Calculated properties

Compound	System	Theory	Remark	E_ads of the molecule (negative = bound) [eV]
clean W(110)	MoCl5 adsorbed on a full inhibitor layer of CF3C2H4SH (bound by CF3C2H4SH → C3H4SF3* + ½ H2; 6.1 per nm²), less one molecule per cell,, 1.48 nm² periodic slab model	r2SCAN+rVV10	not checked against measurements; it binds more strongly between the inhibitors; the reference layer relaxed to a lower form	-0.57
aminated m-HfO2(001) with 3.8 bridging NH2/nm² and 3.8 bridging OH/nm²	HfCl4 adsorbed on a full inhibitor layer of butanethiol (bound by BuSH + NH2* → C4H9S* + NH3; 3.8 per nm²), less one molecule per cell,, 1.06 nm² periodic slab model	r2SCAN+rVV10	not checked against measurements; the slab has a lower form	-2.11
bare TiN(100)	MoO2Cl2 adsorbed on a full inhibitor layer of 2,2,6,6-tetramethyl-3,5-heptanedione (enol) (bound by Hthd → C11H19O2* + ½ H2; 1.7 per nm²), less one molecule per cell,, 1.78 nm² cell	rev-vdW-DF2//r2SCAN+rVV10	not checked against measurements; its electronic state is in doubt	-4.06
amorphous SiO2 with 4.1 OH/nm²	bis(cyclopentadienyl)nickel adsorbed, 1.45 nm² periodic slab model	HSE06-D3(BJ)//r2SCAN+rVV10	not checked against measurements; one patch of a glass that a learned potential made; the slab has a lower form	-0.94